| Formula | Case | Functional | Remark | Binding energy of the Rh 3d5/2 photoemission line (zero at the Fermi level, calibrated using one measured line) [eV] | Rh 3d5/2 chemical shift referenced to the substrate's own Rh 3d5/2 line [eV] |
|---|---|---|---|---|---|
| bare (111)-oriented rhodium surface | surface Rh atom (bonded to 9 Rh, and to O of the adsorbate; 0.1 Å above the adsorbate-free surface's top heavy atom) beside intact adsorbed SOCl2, adsorption density 1.01 nm⁻² | PBEsol ΔSCF on r2SCAN+rVV10 geometries | at best metastable, as a reacted form is lower | 306.93 | -0.29 |